First-principles data

Zn3TeSe2 (Cc), interstitial Se; HSE (remark: further charges may be stable); trap level Et − Ev (2+/0): 0.31 eV; trap depth Ec − Et (2+/0): 1.96 eV
dicalcium stannide (No. 62), Mg-for-Ca substitution, Wyckoff 4c, x = 0.16, y = 0.25, z = 0.57, in the chemical potential limit that most favors the defect; r2SCAN with HSE06 band edges; formation energy ΔEf with the Fermi level at the center of the bandgap: 0.18 eV
Bi2OS2 (P4/nmm), S vacancy, site 2c at 0.25 0.25 0.81, in the growth that favours it most; r2SCAN+rVV10 with HSE06 band edges; formation energy in the +2 charge state with the Fermi level at the valence band maximum: -1.05 eV; formation energy in the 0 charge state with the Fermi level at the valence band maximum: 1.22 eV
(01-12)-oriented SrMo₆S₈ surface (No. 148), outermost layer half a plane of S, subsurface Mo; r²SCAN; work function: 5.08 eV
IGZO (No. 160), O vacancy, Wyckoff position 3a at (0, 0, 0.36), chemical potentials most favourable to the defect; r2SCAN with HSE06 band edges (remark: further charges may be stable); formation energy in the +2 charge state with the Fermi level at the valence band maximum: -3.92 eV; formation energy in the +1 charge state with the Fermi level at the valence band maximum: -1.06 eV; formation energy in the 0 charge state with the Fermi level at the valence band maximum: 1.44 eV
silver gallium germanium sulfide (No. 82), Ag-on-Ga antisite, under the most favorable growth conditions for the defect; r2SCAN with HSE06 band edges (remark: further charges may be stable); formation energy ΔEf with the Fermi level at the center of the bandgap: 1.09 eV
P4ON6 (Pnnm), interstitial N, in equilibrium with the phases into which the crystal would decompose; r2SCAN with HSE06 band edges; formation energy ΔEf with the Fermi level at the center of the bandgap: 4.17 eV
Nb₀.₅W₀.₅ (No. 229), random-alloy phase; r²SCAN; enthalpy of mixing: -39.7 meV per atom; regular-solution coefficient of the mixing energy: -0.159 eV per shared site; calculated density: 13.68 g/cm³; deviation from Vegard's law, (V − V_Vegard)/V_Vegard: -0.9 %
(110)-oriented CsBC₃BrF₉ surface (No. 198), outermost layer F (out of CF), subsurface half a plane of F, half a plane of F, half a plane of F, F, C (out of CF) and C, from the bulk band edges; HSE; electron affinity (EA): 0.95 eV
CuMg4O5 (I4/mmm), (110) surface, ending in CuMg4O5 over CuMg4O5; r²SCAN; work function: 3.62 eV
(101)-oriented YPt₅Al₂ surface (No. 139), outermost layer half a plane of Pt, subsurface Pt and Al; r²SCAN; surface energy: 1.83 J m-2
AgCu2PSe4 (I-42m), As on Se's site; r2SCAN with HSE06 band edges; trap level Et − Ev (0/−): 0.74 eV; trap depth Ec − Et (0/−): 0.52 eV
Ba2Cu2Ga (R-3m); r2SCAN+rVV10; E_exfol: 43.7 meV Å⁻²; E_exf per atom: 139 meV per atom; interlayer binding energy for an energetically more favourable stacking: 45.6 meV Å⁻²; monolayer density of states at the Fermi level: 0.70 per eV per atom; monolayer WF: 2.79 eV
hafnium(IV) oxide (No. 29), Si-for-Hf substitution complexed with a Si-for-Hf substitution; HSE (remark: the host may rearrange around Si_Hf–Si_Hf(+2)); M_tot (q = +2): 2 Bohr magnetons
(112)-oriented Mn₃NiIr₄ surface (No. 47), outermost layer Mn₃NiIr₄, subsurface Mn₃NiIr₄; r²SCAN; work function: 4.92 eV
(001)-oriented Cu₂MgSiTe₄ surface (No. 121), outermost layer half a plane of Cu, subsurface 2 Te, from the bulk band edges; r2SCAN+rVV10; IP: 4.70 eV